First-principles data

Ag16Cu8PdO4(PO4)7 [P1]
functional: r2SCAN meta-GGA
energy of formation: -1.11 eV/atom

monoclinic Gd4Te7 (gadolinium telluride) [P2, monoclinic]
functional: r2SCAN meta-GGA
net moment: 0.00 μB/atom